DFT results

We ran AM05 on As substituting for Sn (AsSn) in Mn3Sn (space group P63/mmc) (1-in-6 replacement) and found that its density of states within about 0.4 eV of the Fermi level is 1.233 states/eV per atom, its spin polarisation near the Fermi level is 31.15 %, its net spin moment of the cell is 29.72 μB and its largest spin moment on one atom is 1.724 μB.